Crystal & Space group & System & measured & Method & Remark & Result \\
\hline
ordered Ga0.5Al0.5As0.5Sb0.5 & P3m1, trigonal & neutral arsenic-on-antimony antisite defect (As_Sb), -2% biaxial strain in the (0001) plane of the ordered structure, 36-atom supercell & - & PBE0@PBE & - & theoretical widest gap near the Fermi level 1.953 eV; theoretical gap between filled and empty levels 1.953 eV \\
InGaP2 & P3m1 & neutral P-on-In antisite, 36-atom cell & undoped InGaP2 (phase not stated): band gap = 1.8 eV & DFT-HSE06 & doubtful & theoretical widest gap near the Fermi level 0.719 eV \\